Calculated properties

compound; symmetry; theory; result
cubic CaMn7O12 (calcium manganese oxide); Im-3; r2SCAN+U; "ωp 2.79 eV; Fermi-surface rms average of vF 4.94 ×10⁵ m/s; interconnect figure of merit ρλ 31.6 ×10⁻¹⁶ Ω m²; spin polarization P of the electric current 100 %"
tetragonal Tl2PtBr2Cl4; I4/mmm; HSE; calculated band-gap energy 2.08 eV
ZrTaPt4; C2/m; r²SCAN; "R at λ = 450 nm 49 %; R at λ = 550 nm 45 %; R at λ = 633 nm 43 %; R at λ = 650 nm 43 %"
Sm8CrTe13Cl; Cmc21; r2SCAN+rVV10; "samarium 5d occupation number per atom 2.0; chromium 3d occupation number per atom 4.8; EF-referenced center of mass of the occupied Cr 3d partial DOS -2.17 eV; tellurium 5s occupation number per atom 1.7; EF-referenced center of mass of the occupied Te 5s partial DOS -11.03 eV; tellurium 5p occupation number per atom 4.5"
Rh4Sn3Bi; Pm; r²SCAN; "bismuth 6s occupation number per atom 1.7; EF-referenced center of mass of the occupied Bi 6s partial DOS -11.51 eV; bismuth 6p occupation number per atom 3.0; EF-referenced center of mass of the occupied Bi 6p partial DOS -3.70 eV"
tetragonal intermetallic HfZrRh; P4/nmm; r²SCAN; average interband ε₂ between 800 and 2500 nm 36
trigonal MgHfTeO6; P-31c; r²SCAN; me* 0.61 m_0
monoclinic K2Th2PuTe6 (potassium thorium plutonium telluride); C2/m; r2SCAN+rVV10; "magnetic polarization J 0.16 T; spin polarisation at the Fermi level 92 %"
cubic Sr4As2Te; Fd-3m; r2SCAN+rVV10; "Bader volume averaged over Sr sites 24.2 Å3; Bader volume averaged over As sites 55.8 Å3; Bader volume averaged over Te sites 79.0 Å3"
tetragonal intermetallic SrPdBi; I41md; r2SCAN+rVV10; "ωp 3.49 eV; Fermi-surface rms average of vF 5.97 ×10⁵ m/s; interconnect figure of merit ρλ 24.4 ×10⁻¹⁶ Ω m²; lowest plasma frequency ωp 3.16 eV; maximum plasma frequency 3.65 eV; resistivity–mean free path product along the best axis 22.1 ×10⁻¹⁶ Ω m²"
hexagonal intermetallic Cu2TiAl; P63/mmc; r²SCAN; "σ_abs/V for a small spherical nanoparticle in water at λ = 400–700 nm 14 μm²/μm³; σ_abs/V for a small spherical nanoparticle in water at λ = 700–1350 nm 4.4 μm²/μm³"
orthorhombic intermetallic YIn2; Cmmm; r²SCAN; "modulus of rigidity (G) 39.1 GPa; Young's modulus (Y) 96.4 GPa; Poisson's coefficient ν 0.23; mass density 6.95 g/cc; hydrostatic bulk modulus 60.1 GPa; universal anisotropic index 0.17"